HSE06 gives a nearest-neighbor $\mathrm{S_{O}}$–$\mathrm{Si_{Hf}}$ pair in baddeleyite-type HfO$_2$ (charge +1, spin 1/2, on the O site with 4 Hf at a mean 2.20 Å, about C1 symmetry, nucleus: O with 3 Hf at 2.04 to 2.14 Å, 5.04 Å from the atom with the most spin) (remark: this charge is never the stable one) a principal component of A(¹⁷O) with the smallest absolute value of -0.25 MHz, a principal component of A(¹⁷O) with the second-largest magnitude of -0.35 MHz, a principal component of A(¹⁷O) with the largest absolute value of -9.66 MHz and a core-polarization contribution to the ¹⁷O isotropic hyperfine coupling constant of 2.50 MHz.